Simulation summary

We ran HSE06 ΔSCF on r²SCAN+rVV10 geometries on a surface Al atom (bonded to 3 N, and to C of the adsorbate; level with the adsorbate-free surface's top heavy atom) beside intact adsorbed hexafluorobutadiene on clean AlN(10-10) (coverage 1.08 × 10¹⁴ cm⁻²) (remark: its lab check passed, but had no case like this; at best metastable, as a reacted form is lower) and found that its core-level Al 2p3/2 binding-energy shift (relative to the substrate's own line) is 0.80 eV.